- rhombohedral W2Ba3O9 [R-3c, #167], antimony incorporated on the tungsten sublattice, 1 in 4: r²SCAN+rVV10 ΔE_sub 6.03 eV
- cubic IrSc2 [Fd-3m, #227], cobalt incorporated on the iridium sublattice, 1 in 8: HSE ΔE_sub 2.63 eV
- triclinic GaIn4BAs6 [P1, #1], silicon incorporated on the boron sublattice, 1 in 4: GGA-PBEsol (remark: doubtful) ΔE_sub -1.45 eV
- orthorhombic AlGa3N2P2 [Amm2, #38], mercury incorporated on the aluminum sublattice, 1 in 4: MACE-MPA-0+D3(BJ) (machine-learned potential) ΔE_sub 3.12 eV
- Pd4SiP [Fddd], Pb substituting for Si, 1 in 4: vdW-DF-cx (remark: doubtful: it includes the strain energy of another functional's geometry) ΔE_sub 1.95 eV
- rhombohedral Sc4Sr3O9 [R3, #146], calcium incorporated on the scandium sublattice (site 2 of 4), 1 in 8: GGA-PBEsol ΔE_sub 3.96 eV
- cubic Zn2Mo3N [P4132, #213], oxygen incorporated on the nitrogen sublattice, 1 in 4: HSE (remark: doubtful: it includes the strain energy of another functional's geometry) ΔE_sub -0.30 eV
- monoclinic Zr3GeSi [C2/m, #12], indium incorporated on the silicon sublattice, 1 in 6: r²SCAN ΔE_sub 1.91 eV
- monoclinic Ga2Ni3La2 [P21/m, #11], tin incorporated on the gallium sublattice, 1 in 8: GGA-PBEsol ΔE_sub 0.13 eV
- hexagonal GaCuHf4C2 [P-6m2, #187], lithium incorporated on the copper sublattice, 1 in 4: HSE (remark: doubtful: it includes the strain energy of another functional's geometry) ΔE_sub 0.61 eV
- tetragonal ZnCu2GeTe4 [I-42m, #121], hafnium incorporated on the zinc sublattice, 1 in 4: HSE ΔE_sub 0.62 eV
- orthorhombic ZnYCsTe3 [Cmcm, #63], bismuth incorporated on the tellurium sublattice (6-fold site), 1 in 18: HSE ΔE_sub 2.67 eV
- orthorhombic RhTiAs [Pnma, #62], hafnium incorporated on the titanium sublattice, 1 in 8: GGA-PBEsol ΔE_sub -0.20 eV
- hexagonal BiZr2As [P63/mmc, #194], magnesium incorporated on the bismuth sublattice, 1 in 8: r²SCAN+SOC (remark: doubtful: it includes the strain energy of another functional's geometry) ΔE_sub 2.36 eV
- MoWS2Te2 [P-6m2], Cr substituting for Mo, 1 in 4: SevenNet-l3i5 (machine-learned potential) (remark: doubtful: it includes the strain energy of another functional's geometry) ΔE_sub 0.62 eV
- monoclinic As2O3 (arsenic(III) oxide) [C2, #5], tin incorporated on the arsenic sublattice, 1 in 12: rVV10 ΔE_sub 0.72 eV
- triclinic Zr3Hf2Se7Te3 [P1, #1], antimony incorporated on the selenium sublattice (site 4 of 7), 1 in 14: rev-vdW-DF2 (remark: doubtful: it includes the strain energy of another functional's geometry) ΔE_sub 2.18 eV
- In3NP2 [Imm2], Se substituting for P, 1 in 10: MACE-MPA-0+D3(BJ) (machine-learned potential) ΔE_sub -0.58 eV
- hexagonal Al5Co2 [P63/mmc, #194], indium incorporated on the aluminum sublattice (next to 10 Al and 3 Co), 1 in 20: r²SCAN+rVV10 ΔE_sub 0.92 eV
- tetragonal AlGa2InP4 [I-4, #82], selenium incorporated on the phosphorus sublattice, 1 in 16: LDA (remark: doubtful: it includes the strain energy of another functional's geometry) ΔE_sub 0.60 eV
- rhombohedral BiLa3O6 [R-3, #148], sulfur incorporated on the oxygen sublattice (site 2 of 2), 1 in 24: GGA-PBEsol (remark: doubtful: two programs disagree under PBEsol) ΔE_sub 2.01 eV
- NiNb2S4Se2, Sb substituting for S (next to 3 Nb) in a sheet, 1 in 12: GGA-PBEsol ΔE_sub 1.68 eV
- monoclinic PdTe2O5 [C2/c, #15], selenium incorporated on the tellurium sublattice, 1 in 8: HSE ΔE_sub 0.55 eV
- orthorhombic ordered Ga0.4Al0.6N [Imm2, #44], cadmium incorporated on the gallium sublattice, 1 in 10: HSE (remark: doubtful: the cell isn't fully relaxed) ΔE_sub 4.53 eV